Calculated properties

Q: What does PW91 give for AlBN₂ (P3m1) (biaxial ε∥ = -3.6%, (0001) plane) (remark: doubtful: it includes the strain energy of another functional's geometry)?
A: The strain-induced change in total energy is 39.77 meV/atom.